Simulation summary

Q: What does r²SCAN give for Ta2Mn (Cmcm, orthorhombic)?
A: The Im ε_inter at ħω = 3 eV is 24 and the Im ε_inter at ħω = 5 eV is 13.

Q: What does r²SCAN give for Sr2CuGa3Al4 (P-4m2, tetragonal)?
A: The magnitude of the Cu quadrupole coupling constant is 15.7 MHz and the highest nuclear quadrupole resonance frequency of copper is 7.84 MHz.